* Nb3Bi2BaCsO12 (space group Cm): r2SCAN heat of formation -2.52 eV per atom
* Ca2Zr3O8 (space group R-3m): r2SCAN heat of formation -3.56 eV per atom
* Ti2Si (space group P-62m): r2SCAN heat of formation -0.71 eV per atom
* WGaK3N4 (space group Pnna): PBEsol heat of formation -0.40 eV per atom
* h-boron nitride (space group P63/mmc): r2SCAN+rVV10 heat of formation -1.41 eV per atom; vs experiment: formation enthalpy -254.4 kJ/mol (hexagonal, 298 K)
* BiTi2TaP6O24 (space group R3): r2SCANh heat of formation -2.52 eV per atom
* MnTiN2 (space group Pna21): HSE06 heat of formation -1.15 eV per atom
* Pd9Co (space group P4/mmm): r2SCAN heat of formation -0.01 eV per atom